1. monoclinic Si5C3 (Pm), +1% axial strain in the [100] direction: MEAM (force field) atomic volume 12.7 Å3/atom
2. trigonal Zr2Si3C3Sn2 (P3m1), external pressure of 2 GPa: PBEsol atomic volume 15.9 Å3/atom